Calculated properties

When monoclinic Ge4Nb3Sc2 (space group P2_1/c, No. 14) is calculated with DFT-r2SCAN, the average Bader volume of Sc is 11.6 Å^3, the average Bader volume of Nb is 16.3 Å^3 and the average Bader volume of Ge is 21.7 Å^3.

When trigonal Hf2Mn (space group P-3m1, No. 164) is calculated with DFT-r2SCAN, the average Bader volume of Hf is 19.1 Å^3 and the average Bader volume of Mn is 20.1 Å^3.

When tetragonal InRh4SnZn2 (space group P4/mmm, No. 123) is calculated with DFT-r2SCAN, the average Bader volume of Rh is 17.1 Å^3, the average Bader volume of Zn is 11.1 Å^3, the average Bader volume of In is 14.1 Å^3 and the average Bader volume of Sn is 14.5 Å^3.

We ran DFT-r2SCAN on orthorhombic Ag6CaY5 (space group Cmmm, No. 65) and found that its average Bader volume of Ca is 14.6 Å^3, its average Bader volume of Y is 17.3 Å^3 and its average Bader volume of Ag is 31.0 Å^3.

We ran r²SCAN+rVV10 on orthorhombic C7H14Br2O3 (space group Pmn2_1, No. 31) and found that its average Bader volume of C is 8.1 Å^3, its average Bader volume of H is 6.7 Å^3, its average Bader volume of O is 13.7 Å^3 and its average Bader volume of Br is 35.7 Å^3.

When Y2O3 (space group P21/m) is calculated with DFT-r2SCAN, the average Bader volume of Y is 12.5 Å^3 and the average Bader volume of O is 15.0 Å^3.

We ran r²SCAN+U on tetragonal perovskite F3KMn (space group I4/mcm, No. 140) and found that its average Bader volume of K is 18.7 Å^3, its average Bader volume of Mn is 9.7 Å^3 and its average Bader volume of F is 15.0 Å^3.

When FrAlTe2 (space group C2/c) is calculated with r²SCAN+rVV10, the average Bader volume of Fr is 46.2 Å^3, the average Bader volume of Al is 8.0 Å^3 and the average Bader volume of Te is 55.2 Å^3.

When CuMnPtS4 (space group Imma) is calculated with DFT-r2SCAN, the average Bader volume of Cu is 13.9 Å^3, the average Bader volume of Mn is 9.9 Å^3, the average Bader volume of Pt is 15.7 Å^3 and the average Bader volume of S is 20.9 Å^3.

When monoclinic Cl6H2Zr (space group C2/c, No. 15) is calculated with r²SCAN+rVV10, the average Bader volume of Zr is 12.0 Å^3, the average Bader volume of H is 4.1 Å^3 and the average Bader volume of Cl is 31.3 Å^3.

When Y6MgAl3 (space group P21/m) is calculated with DFT-r2SCAN, the average Bader volume of Y is 21.0 Å^3, the average Bader volume of Mg is 28.9 Å^3 and the average Bader volume of Al is 35.3 Å^3.

We ran r²SCAN+rVV10 on monoclinic K2SSeTl (space group P2_1/m, No. 11) and found that its average Bader volume of K is 22.6 Å^3, its average Bader volume of Tl is 28.2 Å^3, its average Bader volume of Se is 41.6 Å^3 and its average Bader volume of S is 41.0 Å^3.

When Au3ZnAl (space group Cmcm) is calculated with DFT-r2SCAN, the average Bader volume of Au is 21.0 Å^3, the average Bader volume of Zn is 10.9 Å^3 and the average Bader volume of Al is 6.6 Å^3.

We ran DFT-r2SCAN on BaHgO2 (space group R-3m) and found that its average Bader volume of Ba is 26.0 Å^3, its average Bader volume of Hg is 33.1 Å^3 and its average Bader volume of O is 18.1 Å^3.

We ran r²SCAN+rVV10 on monoclinic Ba4SSeTe2 (space group P2/m, No. 10) and found that its average Bader volume of Ba is 29.0 Å^3, its average Bader volume of Te is 53.6 Å^3, its average Bader volume of Se is 44.2 Å^3 and its average Bader volume of S is 40.6 Å^3.

When monoclinic Ni2Sb4Sr3 (space group C2/m, No. 12) is calculated with r²SCAN+rVV10, the average Bader volume of Sr is 20.2 Å^3, the average Bader volume of Ni is 20.6 Å^3 and the average Bader volume of Sb is 35.8 Å^3.

We ran DFT-r2SCAN on Na3Ca2RuO6 (space group C2/m) and found that its average Bader volume of Na is 8.3 Å^3, its average Bader volume of Ca is 11.4 Å^3, its average Bader volume of Ru is 10.2 Å^3 and its average Bader volume of O is 15.4 Å^3.

When rhombohedral AlPt6Zn8 (space group R-3, No. 148) is calculated with DFT-r2SCAN, the average Bader volume of Pt is 21.9 Å^3, the average Bader volume of Zn is 12.9 Å^3 and the average Bader volume of Al is 5.8 Å^3.

We ran DFT-r2SCAN on hexagonal B6NbZr2 (space group P6/mmm, No. 191) and found that its average Bader volume of Zr is 11.8 Å^3, its average Bader volume of Nb is 11.6 Å^3 and its average Bader volume of B is 9.0 Å^3.

We ran DFT-r2SCAN on monoclinic Ca5Zn4 (space group P2_1/c, No. 14) and found that its average Bader volume of Ca is 17.3 Å^3 and its average Bader volume of Zn is 41.3 Å^3.

We ran DFT-r2SCAN on monoclinic GaPdY2 (space group P2_1/m, No. 11) and found that its average Bader volume of Y is 17.1 Å^3, its average Bader volume of Pd is 29.8 Å^3 and its average Bader volume of Ga is 28.4 Å^3.

We ran DFT-r2SCAN on Mn4GeSe8 (space group R-3m) and found that its average Bader volume of Mn is 10.8 Å^3, its average Bader volume of Ge is 16.1 Å^3 and its average Bader volume of Se is 29.0 Å^3.

We ran DFT-r2SCAN on MgTiPd2Cu2Al2 (space group P-4m2) and found that its average Bader volume of Mg is 5.3 Å^3, its average Bader volume of Ti is 9.7 Å^3, its average Bader volume of Pd is 23.6 Å^3, its average Bader volume of Cu is 16.9 Å^3 and its average Bader volume of Al is 9.5 Å^3.

When ErMn6Ge6 (space group P6/mmm) is calculated with DFT-r2SCAN, the average Bader volume of Er is 14.4 Å^3, the average Bader volume of Mn is 11.7 Å^3 and the average Bader volume of Ge is 17.2 Å^3.

When orthorhombic Ga2NiSr3 (space group Pnma, No. 62) is calculated with DFT-r2SCAN, the average Bader volume of Sr is 24.0 Å^3, the average Bader volume of Ni is 25.4 Å^3 and the average Bader volume of Ga is 41.1 Å^3.

When monoclinic MoN3Ra (space group C2/m, No. 12) is calculated with DFT-r2SCAN, the average Bader volume of Ra is 29.2 Å^3, the average Bader volume of Mo is 11.6 Å^3 and the average Bader volume of N is 15.5 Å^3.

We ran DFT-r2SCAN on Fe2Pd3Pt2 (space group Cmmm) and found that its average Bader volume of Fe is 10.0 Å^3, its average Bader volume of Pd is 15.6 Å^3 and its average Bader volume of Pt is 17.6 Å^3.

We ran r²SCAN+rVV10 on C14H15NOS (space group Pc) and found that its average Bader volume of C is 10.6 Å^3, its average Bader volume of H is 5.9 Å^3, its average Bader volume of O is 15.7 Å^3, its average Bader volume of N is 15.5 Å^3 and its average Bader volume of S is 27.6 Å^3.

We ran r²SCAN+rVV10 on monoclinic PaS4Sb (space group C2/m, No. 12) and found that its average Bader volume of Pa is 19.0 Å^3, its average Bader volume of Sb is 20.4 Å^3 and its average Bader volume of S is 29.9 Å^3.

We ran DFT-r2SCAN on LaPdAlSi2 (space group I-4m2) and found that its average Bader volume of La is 21.0 Å^3, its average Bader volume of Pd is 20.4 Å^3, its average Bader volume of Al is 7.7 Å^3 and its average Bader volume of Si is 21.3 Å^3.

We ran DFT-r2SCAN on hexagonal As2CoHf3Zr3 (space group P-62m, No. 189) and found that its average Bader volume of Hf is 17.1 Å^3, its average Bader volume of Zr is 16.8 Å^3, its average Bader volume of Co is 20.3 Å^3 and its average Bader volume of As is 24.6 Å^3.

When La2Rh4ZnSn3 (space group P-4m2) is calculated with DFT-r2SCAN, the average Bader volume of La is 22.4 Å^3, the average Bader volume of Rh is 22.3 Å^3, the average Bader volume of Zn is 15.2 Å^3 and the average Bader volume of Sn is 20.7 Å^3.